Simulation summary

pyrochlore Lu2Zr2O7 | DFT (r2SCAN) | calculated lowest direct band-gap energy E_dir 2.894 eV
LiVOsPb (F-43m, no. 216) | hybrid DFT (HSE06) | calculated lowest direct band-gap energy E_dir 1.254 eV | direction-averaged hole mass mh (harmonic mean) 0.502 m_e
In4PAsSb2 (I-4) | M06-SX | calculated lowest direct band-gap energy E_dir 0.559 eV
NaBe4As3 (R-3m, no. 166) | r2SCANh | calculated lowest direct band-gap energy E_dir 2.534 eV
MgHfIrIn (F-43m) | TM | calculated lowest direct band-gap energy E_dir 1.289 eV
wurtzite BeO, shear strain of +3.6% between the [0001] and [1-100] directions | hybrid DFT (HSE06) | calculated lowest direct band-gap energy E_dir 9.427 eV [measured: unstrained BeO (P63mc): band gap = 10.6 eV]
InHCl (I4/mmm, no. 139), at 6 GPa | hybrid DFT (HSE06) | calculated lowest direct band-gap energy E_dir 3.090 eV
AgLiHgSiS4 (I-4) | hybrid DFT (HSE06) | calculated lowest direct band-gap energy E_dir 2.476 eV
ZrGeO4 (Cmmm, no. 65), at 4 GPa | DFT (LDA) | calculated lowest direct band-gap energy E_dir 1.488 eV
InGaAl3P5 (Imm2), +1% biaxial strain in the (001) plane, other dimensions held | DFT (r2SCAN) | calculated lowest direct band-gap energy E_dir 1.873 eV
C2F6S (P21/m, no. 11), at 1 GPa | DD-r2SCANH | calculated lowest direct band-gap energy E_dir 9.744 eV
GaSF (R3m, no. 160) | r2SCAN+D3(BJ) | calculated lowest direct band-gap energy E_dir 3.922 eV
GaB2P2Sb (P3m1) | DFT (r2SCAN) | calculated lowest direct band-gap energy E_dir 0.620 eV
AuIrS2 (R-3m, no. 166) | RS-DDH | calculated lowest direct band-gap energy E_dir 2.143 eV
Pb3CdSe2Te2 (R3m, no. 160), using the Hg3CdSe2Te2 cell parameters | hybrid DFT (HSE06) | calculated lowest direct band-gap energy E_dir 0.865 eV
ordered BaTeSe0.5S0.5 (P1, no. 1), biaxially strained by +2.4% in the (001) plane | DFT (r2SCAN) | calculated lowest direct band-gap energy E_dir 0.960 eV